First-principles data

With PBEsol, we obtain for ScInN2 (Pmmn) an electron band mass of 0.82 m₀.